Simulation summary

Task: estimate the r2SCAN result for full-Heusler Co2MnAl.
Answer: theoretical density 7.31 g/cm3, cohesive energy 4.42 eV per atom and D(E_F) 0.41 per eV per atom